zinc-blende CdSe in F-43m, (110) surface, 4.3 Å film; PET-MAD-S 1.6 (machine-learned potential); specific surface energy: 0.3 J/m2
Cu-Zn compound Cu5Zn2 in C2/m, (001) surface plane, 5.8 Å film; DFT-PBEsol; specific surface energy: 1.7 J/m2
AlB2-type scandium diboride (11-20), 10.9 Å film; AM05 (remark: doubtful: it includes the strain energy of another functional's geometry); specific surface energy: 3.4 J/m2
orthorhombic magnesium germanium nitride (100), 13.9 Å film; PET-OMat-S (machine-learned potential); specific surface energy: 1.6 J/m2
HfZrN in Cmmm, (100) surface, 11.2 Å film; DFT-PBEsol; specific surface energy: 2.3 J/m2
ZrSiC2 (11-20) in P3m1, 8.3 Å film; PET-OMAD-S (machine-learned potential); specific surface energy: 1.2 J/m2
Ir-Cu-Al compound IrCuAl2 in P63mc, (10-10) surface plane, 10.8 Å film; PET-OMat-S (machine-learned potential); specific surface energy: 2.0 J/m2
Cr2In in I4/mmm, (110) surface, 4.3 Å film; SevenNet-l3i5 (machine-learned potential); specific surface energy: 1.8 J/m2